Simulation summary

Within r2SCAN+rVV10, an M-phase (P21/c) ZrO2 (011) film with 10 layers of metal ions and vacuum on both sides (unpassivated) (remark: not checked against measurements) is found to have a surface excess stress parallel to the cell edge of length 5.13 Å (positive values indicate tension) of -1.33 N/m, a surface stress σs perpendicular to the 5.13 Å cell vector (negative if compressive) of 2.06 N/m and a shear surface stress abs(f12) (axis 1 along the 5.13 Å lattice vector) of 0.23 N/m.
Within r2SCAN+rVV10 with PBEsol's Born charges and ε∞, anatase TiO2 with 1 Bi for Ti and 1 F for O in 8 formula units (lowest arrangement found, stress-free, space group Cm, the ideal anatase cell's axes a ≤ b, single domain at 0 K and fixed strain) (remark: this method missed its lab check; a very soft mode makes the permittivity uncertain along one axis; functionals give different space groups; the cell is polar, so this may be a frozen ferroelectric's response) is found to have an orientationally averaged static dielectric constant of 87.4, a static dielectric constant ε0 in the a direction of 38.5, a total (electronic + ionic) dielectric constant along b of 196 and a static dielectric tensor component εcc of 27.8.
C on P's site in zinc-blende AlP (space group F-43m) (charge -1, no free-carrier scattering, 1e20 defects/cm³) was studied in PBEsol (partly with r2SCAN force constants) + T-matrix and Boltzmann transport (remark: the same calculation in r2SCAN missed its lab check on dopants that give free carriers; the defect's scattering is probably a little low), where its relative lowering of the 300 K lattice thermal conductivity equals 27 % and its defect-induced thermal resistivity at 300 K equals 4.5 m K/kW.
Within r2SCAN, an O vacancy in amorphous In-Zn oxide (In:Zn = 1:5) (150-atom sample no. 2) (remark: a learned potential made the glass; not checked against measurements; a lower path may be missing) is found to have an Em (long-range, from the deepest site), q = +2 of 1.69 eV.
L12 lanthanum tristannide (r2SCAN-relaxed structure) was studied in r2SCAN + SOC, where its ρ₀λ product (constant mean free path approximation) equals 10.2 ×10⁻¹⁶ Ω m².
the gas-phase reaction HCl + Si(OSiH3)3 → H + SiCl(OSiH3)3 (second reactant: a molecular model of an E′ centre, which is a threefold Si with an unpaired electron; surface modeled: silica) was studied in ωB97M-V//ωB97X-D3(BJ), where its Eckart κ(T) for the highest transition state at T = 100 °C equals 1.1, its Eckart κ(T) for the highest transition state at T = 200 °C equals 1.1, its Eckart κ(T) for the highest transition state at T = 300 °C equals 1 and its Eckart κ(T) for the highest transition state at T = 400 °C equals 1.
Within r2SCAN+rVV10, 1,3-dimethylimidazol-2-ylidene adsorbed on bare monoclinic WO3(001) (molecular adsorption, coverage 0.92 nm⁻²) (remark: a self-trapped state could be lower; the gap nearly closes, so it's sensitive to the cell and method) is found to have a d_min(C_ads-O_surf) of 1.27 Å and a largest adsorption-induced change in C-N bond length of -0.013 Å.
Within harmonic transition-state theory on RPBE//rev-vdW-DF2, the surface reaction Hf(NH)I(ads) → Hf(HI)N(ads) on HfN(100) with Hf/N termination (remark: the program warned about an electronic state) is found to have a decadic logarithm of the forward rate coefficient in s⁻¹ at 200 °C of -18.0, a decadic logarithm of the forward rate coefficient in s⁻¹ at 300 °C of -12.5, a decadic logarithm of the forward rate coefficient in s⁻¹ at 400 °C of -8.6 and a common logarithm of the rate constant of the back reaction in s⁻¹ at 300 °C of 11.5.